First-principles data

## distorted cubic TaN(100) without adsorbates, Si atom (bonded to 3 H and Si, and to N of the surface) of intact adsorbed Si2H6, adsorbate coverage of 0.65 per nm²
PBEsol ΔSCF on r2SCAN+rVV10 geometries results
remark: not checked against measurements; the thin slab distorts; the surface is metastable, as it has a lower form; the slab is probably too thin, so it may be 0.4 eV off; at best metastable, as a reacted form is lower
Si 2p3/2 CLS (reference: Si bonded to 3 H and Si in Si2H6 gas, adsorbate-free surface WF added): -1.93 eV